{"compound": "gallium diffusion along the CSL heterointerface of Ru(0001) and Ti-terminated TiN(111)", "system": "matched at 16:13 surface cells, rotated by 13.9°, TiN strained by 0.3% and 0.3%", "method": "r2SCAN", "remark": "this method missed its lab check; an idealized interface", "migration energy of the substitutional gallium–ruthenium vacancy complex along [2-1-10] [eV]": 2.12, "migration energy of the substitutional gallium–ruthenium vacancy complex along [01-10] [eV]": 2.12}